Computed values

When the reaction CNH* → NH* + C* on Mo(110) is calculated with RPBE//rev-vdW-DF2 (remark: not checked against measurements), the energy of reaction with all species adsorbed separately is -0.95 eV.
When an As atom (bonded to 3 H, and to Al of the surface) of intact adsorbed AsH3 on Al2O3(0001) (α phase, clean surface) (adsorbed at an areal density of 0.73/nm²) is calculated with r2SCAN ΔSCF on r2SCAN+rVV10 geometries (remark: not checked against measurements), the ΔBE(As 3d5/2) vs. gas-phase AsH3 (reference As bonded to 3 H) is 0.54 eV, the As 3d5/2 XPS shift due to initial-state effects, relative to As with 3 bonded H neighbors in AsH3 vapor is 1.71 eV and the As 3d5/2 final-state shift (screening part only) vs. As bonded to 3 H in AsH3(g) is -1.17 eV.
We ran r2SCAN on a Zn atom (bonded to 5 O; 3.89 Å from the defect) at interstitial H (charge -1; as H on metal; nearest metals Zn at 1.7 Å, Zn at 1.7 Å, Zn at 2.9 Å, Ga at 3.0 Å and Zn at 3.3 Å) in amorphous oxide with a metal composition of In:Ga:Zn = 1:3:6 (remark: such values missed their lab check; a learned potential made the glass; usually not the lowest form at this charge; includes a lasting rearrangement of the glass) and found that its C_Q(⁶⁷Zn) is 8.0 MHz and its asymmetry ηQ of the quadrupole coupling tensor is 0.66.
We ran optB88-vdW//rev-vdW-DF2 on O2 adsorbed on the Ru(0001) surface with 1.3 preadsorbed Cp ligands per nm² (surface cell area 1.59 nm²) (remark: the same calculation in rev-vdW-DF2 missed its lab check on clean surfaces; an adsorbed state may be short-lived; it may split as it lands) and found that its adsorption energy ΔE_ads (exothermic negative) is -2.43 eV.
We ran a collision-limit estimate on ωB97M-V//PBE0-D3(BJ) on the gas-phase reaction ScCl3(OMe2) → ScCl3 + Me2O (remark: not checked against measurements) and found that its common logarithm of an upper bound on the high-pressure-limit rate constant in s⁻¹ at 200 °C is 1.6, its common logarithm of an upper bound on the high-pressure-limit rate constant in s⁻¹ at 300 °C is 4.4 and its common logarithm of an upper bound on the high-pressure-limit rate constant in s⁻¹ at 400 °C is 6.3.
We ran harmonic transition-state theory on rev-vdW-DF2 on the reaction cyclo[CCHCHCHCHCH]* + O* → cyclo[CCCHCHCHCH]* + OH* on Ir(211) (remark: this method missed its lab check on barriers) and found that its lg(kf/s⁻¹) at 200 °C, site-normalised, unit coverages is -2.4, its lg(kf/s⁻¹) at 300 °C, site-normalised, unit coverages is 0.3, its lg(kf/s⁻¹) at 400 °C, site-normalised, unit coverages is 2.3 and its base-10 logarithm of the per-site reverse rate constant in s⁻¹ at 300 °C and unit coverages is 2.9.
When ZrCl4 + CH3OH → Zr(CH3O)Cl3 + HCl (gas-phase protonolysis) is calculated with PW6B95-D3(BJ)//ωB97X-D3(BJ) (remark: the same calculation in ωB97M-V missed its lab check on transition metals' reaction enthalpies), the molar reaction enthalpy ΔrH at T = 298 K is -5.6 kJ/mol.
We ran PBEsol on r2SCAN geometries on iron replacing gallium at the intrinsic stacking fault on the (111) plane in gallium nitride (F-43m) (net charge 0 e) (remark: not checked against measurements) and found that its segregation energy at the site closest to the fault plane (negative = bound) is 0.019 eV and its E_seg at the most stable site near the fault, negative for binding is -0.002 eV.